First-principles data

Pb6S5 (C2/m), +1% biaxial strain in the (001) plane by r²SCAN → volume per atom 28.0 Å^3/atom
SrPb$_{2}$Te$_{3}$ (P-3m1) by rev-vdW-DF2 → conduction-band effective mass 0.15 m_e
K$_{2}$PbSe$_{2}$O$_{8}$ (R-3m), -0.8% isotropic strain within the (11-20) plane by TPSSh → computed smallest valence-to-conduction band gap at the same k-point 5.280 eV
Ba2OTe (P4/nmm), +3% shear strain between [001] and [100] by GGA-PBEsol → static dielectric constant 17.3